HSEsol run on trigonal La₃Rh₂AgIn₃ (space group P31m) finished: average DOS within approximately ±0.4 eV of the Fermi level = 0.543 states/eV per atom
r2SCAN run on Ga4PAsSb2 (space group R3m) finished: average DOS within approximately ±0.4 eV of the Fermi level = 0.037 states/eV per atom
optB88-vdW run on Ba2AuIn3Al4 (space group P-4m2) finished: average DOS within approximately ±0.4 eV of the Fermi level = 0.368 states/eV per atom
LDA run on triclinic Fe₂Pd₅ (space group P-1), Al at the Fe position (AlFe), site fraction 1/8 finished: average DOS within approximately ±0.4 eV of the Fermi level = 0.810 states/eV per atom, spin polarisation of the electronic states near the Fermi level = -55.33 %, net magnetic moment of the simulation cell (spin only) = 27.53 μB, largest single-site spin moment (m_max) = 3.134 μB
HSE06 run on cubic NbCo₄Ag (space group F-43m), neutral Nb-on-Co antisite (NbCo), 24 atoms/cell (remark: doubtful: the cells may be in different spin or electronic states, so their differences needn't come from the stated change) finished: average DOS within approximately ±0.4 eV of the Fermi level = 0.376 states/eV per atom, spin polarisation of the electronic states near the Fermi level = -15.21 %
PBEsol run on monoclinic TaW₃Mo₂N₆ (space group Cm) finished: average DOS within approximately ±0.4 eV of the Fermi level = 0.476 states/eV per atom
r2SCAN run on orthorhombic FeCo₂PtNi₄ (space group Pmmm), Mn at the Fe position (MnFe), site fraction 1/4 finished: average DOS within approximately ±0.4 eV of the Fermi level = 0.756 states/eV per atom, spin polarisation of the electronic states near the Fermi level = -62.76 %, net magnetic moment of the simulation cell (spin only) = 40.52 μB, largest single-site spin moment (m_max) = 3.467 μB
r2SCAN+D3(BJ)-ATM run on trigonal Hf₄SSe₆Te (space group P3m1), I at the Se position (ISe) (site 6 of 6), site fraction 1/24 finished: average DOS within approximately ±0.4 eV of the Fermi level = 0.211 states/eV per atom
OFR2 run on cubic TiPdNi₄ (space group F-43m), neutral Pd vacancy (VPd), 24 atoms/cell finished: average DOS within approximately ±0.4 eV of the Fermi level = 1.047 states/eV per atom
PBEsol run on tetragonal Ba₂NiO₄ (space group I4/mmm), K at the Ba position (KBa), 10% K substitution finished: average DOS within approximately ±0.4 eV of the Fermi level = 0.895 states/eV per atom, spin polarisation of the electronic states near the Fermi level = -32.75 %, net magnetic moment of the simulation cell (spin only) = 4.519 μB, largest single-site spin moment (m_max) = 0.392 μB
AM05 run on YPd5Al (space group P4/mmm), Ag substituting for Pd (12-fold site), 1 in 20 finished: average DOS within approximately ±0.4 eV of the Fermi level = 0.310 states/eV per atom
HISS run on orthorhombic Mn₂Zn₅Ga (space group Pbam), In at the Ga position (InGa), site fraction 1/4 finished: average DOS within approximately ±0.4 eV of the Fermi level = 0.289 states/eV per atom, spin polarisation of the electronic states near the Fermi level = -33.78 %, net magnetic moment of the simulation cell (spin only) = 27.85 μB, largest single-site spin moment (m_max) = 3.998 μB
PBEsol run on tetragonal TiAu₂ (space group I4/mmm), Rh at the Au position (RhAu), site fraction 1/18 finished: average DOS within approximately ±0.4 eV of the Fermi level = 0.627 states/eV per atom, spin polarisation of the electronic states near the Fermi level = 5.35 %, net magnetic moment of the simulation cell (spin only) = 0.669 μB, largest single-site spin moment (m_max) = 0.231 μB
PBEsol run on hexagonal Ta₆FeAlGa (space group P-6) finished: average DOS within approximately ±0.4 eV of the Fermi level = 0.645 states/eV per atom
PBEsol run on trigonal ScAgGa (space group P31m), neutral H interstitial (Hᵢ), 27 atoms/cell finished: average DOS within approximately ±0.4 eV of the Fermi level = 0.477 states/eV per atom
HSE12 run on hexagonal Hf₅Ge₃ (space group P6₃/mcm) finished: average DOS within approximately ±0.4 eV of the Fermi level = 0.332 states/eV per atom
r2SCAN run on Ba3MnSb2O9 (space group P-3m1), Mo substituting for Sb, 1 in 4 finished: average DOS within approximately ±0.4 eV of the Fermi level = 0.169 states/eV per atom, spin polarisation of the electronic states near the Fermi level = -10.90 %, net magnetic moment of the simulation cell (spin only) = 9.866 μB, largest single-site spin moment (m_max) = 4.449 μB
BLYP run on monoclinic V₂WMoSi₈ (space group P2/m) finished: average DOS within approximately ±0.4 eV of the Fermi level = 0.329 states/eV per atom
HISS run on Ca5Ir3O12 (space group P-62m), Cl substituting for O (4-fold site), 1 in 24 finished: average DOS within approximately ±0.4 eV of the Fermi level = 0.163 states/eV per atom
PBEsol run on LaY2ScIn4 (space group R-3m) finished: average DOS within approximately ±0.4 eV of the Fermi level = 0.701 states/eV per atom
HSE06 run on tetragonal Mg₂InBi (space group P4/mmm), Sn at the Bi position (SnBi), site fraction 1/8 finished: average DOS within approximately ±0.4 eV of the Fermi level = 0.335 states/eV per atom
LDA run on NbCrN (space group P4/nmm) finished: average DOS within approximately ±0.4 eV of the Fermi level = 0.392 states/eV per atom
PBEsol run on Ag7AuSn (space group Imm2) finished: average DOS within approximately ±0.4 eV of the Fermi level = 0.269 states/eV per atom, Γ-point frequency of the computational cell's topmost phonon branch = 148.6 cm^-1, ΔE_mix vs. I4/mmm Au₈Sn and I4/mmm Ag₈Sn = -18.18 meV per atom
HSE06 run on tetragonal Ir₂PtNiAl₄ (space group P4mm) finished: average DOS within approximately ±0.4 eV of the Fermi level = 0.186 states/eV per atom
r2SCAN run on HfFeGe (space group P4/nmm), neutral Fe-on-Ge antisite, 24-atom cell finished: average DOS within approximately ±0.4 eV of the Fermi level = 0.675 states/eV per atom, spin polarisation of the electronic states near the Fermi level = -34.26 %, net magnetic moment of the simulation cell (spin only) = 19.16 μB, largest single-site spin moment (m_max) = 2.538 μB
vdW-DF2 run on Ba3CaRu2O9 (space group P-3m1) finished: average DOS within approximately ±0.4 eV of the Fermi level = 0.628 states/eV per atom
r2SCAN+D3(BJ) run on 4Ha-niobium(IV) selenide, Cd at the Nb position (CdNb) (site 3 of 3), site fraction 1/12 finished: average DOS within approximately ±0.4 eV of the Fermi level = 0.659 states/eV per atom
PBEsol run on orthorhombic Ca₄Ag₂CN (space group Amm2) finished: average DOS within approximately ±0.4 eV of the Fermi level = 0.395 states/eV per atom, ΔE_mix vs. Cmcm Ca₂AgN and Cmcm Ca₂AgC = 2.642 meV per atom
HISS run on orthorhombic CaCu₂O₃ (space group Pmmn) finished: average DOS within approximately ±0.4 eV of the Fermi level = 0.180 states/eV per atom
HSE06 run on trigonal Ti₃TaAl₂C₂ (space group P3m1), B at the C position (BC) (next to 6 Ti), 12.5% B substitution finished: average DOS within approximately ±0.4 eV of the Fermi level = 0.291 states/eV per atom
LDA run on CrWCN (space group P3m1), O substituting for N, 1 in 9 finished: average DOS within approximately ±0.4 eV of the Fermi level = 0.531 states/eV per atom, spin polarisation of the electronic states near the Fermi level = 10.45 %, net magnetic moment of the simulation cell (spin only) = 2.504 μB, largest single-site spin moment (m_max) = 1.040 μB
HSE06+D3(BJ) run on trigonal Nb₂Mo₂S₇Se (space group P3m1), Br at the S position (BrS) (site 1 of 7), site fraction 1/21 finished: average DOS within approximately ±0.4 eV of the Fermi level = 0.265 states/eV per atom